{"formula": "anti-CdCl2-type cesium oxide", "case": "+3% biaxial strain parallel to (0001), zero out-of-plane strain", "xc": "r²SCAN+D3(BJ)", "lowest ω_opt(Γ) (< 0 if imaginary) [cm-1]": 52.18}
{"formula": "C2H10N2OSe3W", "sg": "No. 14", "xc": "rVV10", "hole effective mass mh* harmonically averaged over directions [m_0]": 2.952, "arithmetic mean of the Voigt and Reuss shear moduli [GPa]": 8.67, "Hill Young's modulus EH [GPa]": 22.74, "νH": 0.311, "polycrystalline longitudinal sound velocity [km s⁻¹]": 3.002}